Task: estimate the DFT (LDA) result for Cl substituting for Se in ZrSSe (space group P-6m2) (1 in 8) (remark: doubtful: it includes the strain energy of another functional's geometry).
Answer: substitution energy -1.47 eV

Task: estimate the DFT (LDA) result for a Mg substitutional on Ga (next to 3 As and 1 Sb) in Ga3AsSb2 (space group P3m1, No. 156) (1 in 12).
Answer: substitution energy -0.18 eV

Task: estimate the MACE-MPA-0+D3(BJ) (machine-learned potential) result for Al substituting for Sn in SnGeN2 (space group Ima2) (1 in 8).
Answer: substitution energy -1.28 eV

Task: estimate the DFT (r2SCAN) result for a Se substitutional on P in Ga3PAs2 (space group P3m1, No. 156) (under +0.5% of biaxial strain in the (0001) plane ({111} on the underlying cubic axes), 1 in 4) (remark: doubtful: it includes the strain energy of another functional's geometry).
Answer: substitution energy 0.51 eV

Task: estimate the rev-vdW-DF2 result for a La substitutional on Y in YB2C2 (space group P4/mbm, No. 127) (1 in 8) (remark: doubtful: it includes the strain energy of another functional's geometry).
Answer: substitution energy 0.56 eV

Q: What does DFT (PBEsol) give for Li substituting for Ga in Be4ReGa (space group F-43m) (1 in 8)?
A: The substitution energy is 0.66 eV.

Q: What does PBE+D4 give for Se substituting for N (site 5 of 6) in GaAl5N6 (space group P3m1) (1 in 24) (remark: doubtful: it includes the strain energy of another functional's geometry)?
A: The substitution energy is 4.59 eV.

Task: estimate the DFT (PBEsol) result for a Ga substitutional on Si in SnGeSi (space group P-3m1, No. 164) (1 in 8).
Answer: substitution energy -0.19 eV

Task: estimate the DFT (PBEsol) result for Hf substituting for Y in M'-YTaO4 (space group P2/c) (1 in 4) (remark: doubtful).
Answer: substitution energy 2.09 eV

Q: What does DFT (PBE) give for a Mg substitutional on Ag in Y2CoAgSb2 (space group R3m, No. 160) (1 in 4) (remark: doubtful: it includes the strain energy of another functional's geometry)?
A: The substitution energy is 1.48 eV.

Task: estimate the DFT (PBEsol) result for a P substitutional on Se in a sheet of WSeTe (1 in 12).
Answer: substitution energy 1.31 eV

Task: estimate the PET-OMat-S (machine-learned potential) result for Cd substituting for Al (6-fold site) in InGaAl2O6 (space group Cm) (1 in 6).
Answer: substitution energy 5.88 eV

Task: estimate the PET-OMAD-S (machine-learned potential) result for C substituting for As (site 1 of 4) in GaAl5As6 (space group Pmm2) (1 in 12).
Answer: substitution energy 1.98 eV

Q: What does PET-OMat-S (machine-learned potential) give for a Ni substitutional on Ir in IrPt3Si4 (space group Pm, No. 6) (1 in 4)?
A: The substitution energy is 0.68 eV.

Q: What does PET-OMat-S (machine-learned potential) give for Bi substituting for Te in trigonal Te (space group P3121) (under +1.2% of biaxial strain in the (0001) plane, 1 in 27) (remark: doubtful: it includes the strain energy of another functional's geometry)?
A: The substitution energy is 0.14 eV.

Q: What does PET-OMAD-S (machine-learned potential) give for As substituting for Si in diamond cubic Si (space group Fd-3m) (1 in 32)?
A: The substitution energy is 0.36 eV.